Computed values

Crystal, Case, Functional, Remark, ²⁷Al quadrupolar coupling constant [MHz], Integrated spin magnetization in the atom's Voronoi volume [electrons]
corundum (Al2O3), "H-C pair (H_{i}–C_{Al}), charge +1, spin 1/2, about C1 symmetry, nucleus: Al with 6 O at 1.76 to 2.17 Å, 3.14 Å from the atom with the most spin", DD-PBE0 on HSE06 geometries, this charge is never the stable one, 8.08, 0.007